With LAK on r²SCAN geometries, we obtain for a hydroxyl's O at interstitial H (charge +1) in amorphous InGaZnO4 cooled from the melt at 270 K/ps (remark: such values missed their lab check; a learned potential made the glass; some sites include a lasting rearrangement of the glass) a ¹⁷O NMR quadrupolar coupling magnitude abs(C_Q), averaged over 32 sites of 5.75 MHz, a smallest absolute ¹⁷O quadrupole coupling constant C_Q among 32 sites of 3.05 MHz, a largest absolute ¹⁷O NQCC (C_Q) of 32 oxygen sites of 7.21 MHz, a 1σ dispersion in the magnitude of C_Q (e²qQ/h) for ¹⁷O over 32 sites of 0.95 MHz, an absolute value of C_Q(¹⁷O), averaged over the 6 sites with 2 In + 1 Zn coordination of 5.58 MHz and an absolute value of C_Q(¹⁷O), averaged over the 4 sites with 1 In + 1 Ga coordination of 6.29 MHz. With r²SCAN+rVV10, we obtain for ZrO2 with the monoclinic P21/c structure and 6.25% cationic substitution by Si (clamped to the polar phase's (001) plane at +2% biaxial strain, in its own lowest orientation, one quasi-random Zr30Si2O64 cell) a Q_Bader(Si), mean of 3.29 e, a Q_Bader(Zr), mean of 2.68 e and a Q_Bader(O), mean of -1.36 e. Calculations on SiI2 on Si-terminated tetragonal MoSi2(112) with RPBE//rev-vdW-DF2 (remark: the same calculation in rev-vdW-DF2 missed its lab check; a pose with a barely broken bond is lower; some starts fell apart, so it may be short-lived) yield an adsorbate binding energy (negative = attractive) of -1.47 eV and a formation energy E_f with respect to gaseous HI, SiH4 and H2 of -1.50 eV. Calculations on a surface Ta atom (bonded to 5 N, and to N of the adsorbate; 0.6 Å below the adsorbate-free surface's top heavy atom) beside reacted N2O (split into N2 (on Ta) and O (on Ta)) on clean (100) facet of the cubic polymorph of TaN (distorted structure) (coverage 0.65 per nm²) with r²SCAN on r²SCAN+rVV10 geometries (remark: the thin slab distorts; the surface is metastable, as it has a lower form; other products may be lower) yield a ground-state q_Bader(Ta) of 1.88 e and a final-state partial charge on Ta from Bader analysis, including the charge of the core hole of 1.42 e. Calculations on the hcp Ru(0001) / B20 CoSi(001) junction (listed from the bottom up, matched at 15:5 surface cells, strained by up to 1.2%, each crystal's close-packed rows turned from the last one's by 3°) with PBEsol + Landauer transport (remark: the same calculation in r2SCAN missed its lab check on sharp joins of pure metals; an idealized interface; sensitive to the cell, as the crystal has few channels; its magnetic state is unsure) yield a specific resistance of 18.1 fΩ m², an average electron reflection coefficient, incident from the bottom Ru of 97.6 %, a mean electron reflection probability for incidence from the upper CoSi of 46.3 % and a Landauer–Büttiker conductance per unit area of 0.03973 ×10¹⁵ S/m². Calculations on the isolated neutral Ca–Os diatomic system (lowest electronic state found, relative to the separate atoms) with scalar-relativistic r²SCAN (remark: not checked against measurements; lacks spin-orbit coupling, which matters here) yield an E_int at R = 1.6 Å of 5.154 eV, an E_int at R = 1.8 Å of 0.347 eV, an E_int at R = 2 Å of -1.257 eV and an E_int at R = 2.2 Å of -1.809 eV. With PBEsol ΔSCF on r²SCAN+rVV10 geometries, we obtain for an O atom (in CH3O; bonded to C, and to Si of the surface) of reacted SiPh(OMe)3 (split into C8H11O2Si (on O) and CH3O (on Si)) on dried amorphous SiO2, with strained, exposed Si and 1.4 free OH per nm² (coverage 0.69 per nm²) (remark: its lab check passed, but had no case like this; one small patch, and a learned potential made the glass; the surface is metastable, as it has a lower form; other products may be lower) a binding energy E_b of the oxygen 1s level with respect to the vacuum level of the surface without adsorbates (calibrated to one measured line) of 537.53 eV and an O 1s core-level shift with respect to the substrate line of -0.64 eV. With harmonic transition-state theory on RPBE//rev-vdW-DF2, we obtain for the reaction RuCp2* → Ru(Cp)* + (Cp)* on Ru(0001) (remark: the saddle is mainly another motion than the bond's breaking) a log10 of the reverse rate constant in s⁻¹ at 300 °C, per site at unit coverages of -14.3 and a reactive sticking coefficient at 300 °C (log10) of -18.1. Calculations on a native Si interstitial in nickel monosilicide in Pnma (having pushed one Ni off its site) with r²SCAN + dilute-defect thermodynamics (remark: not checked against measurements) yield an E_f,eff (low T, stoichiometric composition) of 3.05 eV. With r2SCAN meta-GGA, we obtain for tetragonal (P42/nmc) ZrO2 with Sc on 9.38% of the cation sites and V on 9.38% of the cation sites (stress-free, one quasi-random Zr26Sc3V3O64 cell) (remark: not checked against measurements; the cell is held, and may deform if free) an average high-frequency dielectric constant ε_∞ of 5.17. Calculations on an interstitial H atom in α-alumina in R-3c (charge 0, spin 1/2, about S6 symmetry, nucleus: H with 2 Al at 1.93 Å and 6 O at 2.03 Å, part of the defect and with the most spin) with r²SCAN on HSE06 geometries (remark: this charge is never the stable one) yield an isotropic component of the ¹H hyperfine tensor of 1444 MHz, a ¹H dipolar hyperfine coupling T (A∥ = a_iso + 2T) of 8.51 MHz and a net unpaired spin inside the atomic Voronoi polyhedron of 0.655 electrons. Calculations on an In atom (in C2H6In; bonded to 2 C, and to F of the surface) of reacted InMe3 (split into C2H6FIn (with F from the slab, with no bond to the surface) and CH3 (on Si)) on F/Si(100)-(2×1) (1 ML, one F per dimer atom) (coverage 0.85 per nm²) with r²SCAN on r²SCAN+rVV10 geometries (remark: other products may be lower) yield a ground-state q_Bader(In) of 1.43 e, a final-state partial charge on In from Bader analysis, including the charge of the core hole of 1.86 e and an extra electrons in the adsorbate's Bader volumes with the core hole relative to the ground state (overestimate of charge transfer) of 0.18. With r2SCAN meta-GGA, we obtain for tantalum trialuminide in I4/mmm (D022 structure, in tension along [001], other stresses relaxed) (remark: not checked against measurements; in r2SCAN an instability sets in before the peak) an engineering strain corresponding to the ideal tensile strength of 25 %. Calculations on Hg_i in amorphous Pd78Cu6Si16 (relaxed from the largest voids, mean over sites) with RPBE on r²SCAN geometries (remark: the same calculation in r2SCAN missed its lab check; a learned potential made the glass; single hops understate the barrier to diffusion) yield an energy barrier of the most facile single hop of 0.66 eV. Calculations on gaseous MoCp2(NH2)2 (name: diamidobis(cyclopentadienyl)molybdenum) with ωB97M-V//ωB97X-D3(BJ) (remark: not checked against measurements; a ground state's spin is unsure) yield an adiabatic electron affinity E_ea of 0.52 eV. With optB88-vdW//rev-vdW-DF2, we obtain for the reaction IrH* + H* → Ir* + H2* on Ir(111) (remark: the same calculation in rev-vdW-DF2 missed its lab check; probably too high; no saddle, and the path may rise further; the top lies below the separated reactants or products) a proposed-path barrier height with the reactants adsorbed far apart as the zero of energy of 0.92 eV.